Simulation summary

Crystal, System, Functional, Remark, Thermodynamic energy threshold E_thr at 0 K [eV]
gas-phase dissociative ionization e⁻ + HfCl4(OMe2) → HfCl4⁺ + Me2O + 2 e⁻, -, B2GP-PLYP-D3(BJ)//ωB97X-D3(BJ), not checked against measurements, 12.24
gas-phase DEA channel FeI(CO)₃ + e⁻ → FeI(CO)₂⁻ + CO, -, r²SCAN-D4//ωB97X-D3(BJ), not checked against measurements; the double hybrid and the other functionals disagree; a ground state's spin is unsure, -1.21
the gas-phase ion-pair formation e⁻ + Rh(CO)2(NO) → Rh(CO)(NO)⁻ + CO⁺ + e⁻, -, B2GP-PLYP-D3(BJ)//ωB97X-D3(BJ), not checked against measurements, 14.64
IrOI⁺ formation from gas-phase IrOI₂ (e⁻ + IrOI₂ → IrOI⁺ + I + 2e⁻), -, PBE0-D3(BJ)//ωB97X-D3(BJ), "not checked against measurements; includes a large, rough spin-orbit shift; a ground state's spin is unsure", 11.61
electron-induced dipolar dissociation (DD) of an isolated NbI molecule into Nb⁺ and I⁻, -, ωB97M-V//ωB97X-D3(BJ), not checked against measurements; an atom's spin-orbit lowering may be too small, 6.76
H⁺ fragment ion production via e⁻ + SbH₂ → SbH + H⁺ + 2e⁻ in the gas phase, -, ωB97M-V//ωB97X-D3(BJ), not checked against measurements, 16.08
gas-phase ion-pair formation e⁻ + Pt(PMe3) → Pt⁻ + PMe3⁺ + e⁻, -, CCSD(T)//ωB97X-D3(BJ), "not checked against measurements; includes a large, rough spin-orbit shift", 9.06
gas-phase dissociative electron attachment e⁻ + GeHEt → GeEt⁻ + H, -, PBE0-D3(BJ)//ωB97X-D3(BJ), not checked against measurements, 1.89
gas-phase dissociative ionization e⁻ + SiHMe(OEt)2 → SiMe(OEt)2⁺ + H + 2 e⁻, -, PBE0-D3(BJ)//ωB97X-D3(BJ), not checked against measurements, 9.65
the gas-phase dissociative electron attachment e⁻ + MoO(NH2)2 → MoO(NH2)⁻ + NH2, -, PBE0-D3(BJ)//ωB97X-D3(BJ), not checked against measurements; a ground state's spin is unsure, 2.72
the gas-phase dissociative ionization e⁻ + RhO2 → RhO⁺ + O + 2 e⁻, -, B2GP-PLYP-D3(BJ)//ωB97X-D3(BJ), not checked against measurements, 13.45
SbCl₂(OH₂)⁺ formation from gas-phase SbCl₃(OH₂) (e⁻ + SbCl₃(OH₂) → SbCl₂(OH₂)⁺ + Cl + 2e⁻), -, PBE0-D3(BJ)//ωB97X-D3(BJ), not checked against measurements, 10.58
the gas-phase dissociative ionization e⁻ + AcOMe → CH3CO⁺ + OCH3 + 2 e⁻, parent molecule: methyl acetate, PBE0-D3(BJ)//ωB97X-D3(BJ), -, 11.16
gas-phase dissociative ionization e⁻ + Hdmamp → (CH3)2NCH2C(CH3)2 + OH⁺ + 2 e⁻, parent molecule: 1-dimethylamino-2-methyl-2-propanol, r²SCAN-D4//ωB97X-D3(BJ), -, 16.70
gas-phase ion-pair dissociation e⁻ + TaOCl₂ → TaOCl⁺ + Cl⁻ + e⁻, -, B2GP-PLYP-D3(BJ)//ωB97X-D3(BJ), not checked against measurements, 9.61
SnH₃⁺ formation from gas-phase SnH₃Br (e⁻ + SnH₃Br → SnH₃⁺ + Br + 2e⁻), -, ωB97M-V//ωB97X-D3(BJ), not checked against measurements, 10.89